{"compound": "INT2 for Ta–O cleavage by HF in the Ta2O5 cluster model TaO(OH)2-OTaO(OH)2 in aqueous solution", "system": "6 further explicit waters, etchant at 1 mol/L, a path on which the metal first binds the new group; at this point: with the bond whole and a new group other than water on the metal", "method": "ωB97M-V/SMD//B3LYP-D4", "Wiberg bond order (WBO) of the tantalum–oxygen bond to the leaving group": 0.44, "IAO charge on the central Ta atom [e]": 1.96, "q_IAO(leaving O) [e]": -0.82, "Ta-F WBO (newly formed bond)": 0.55}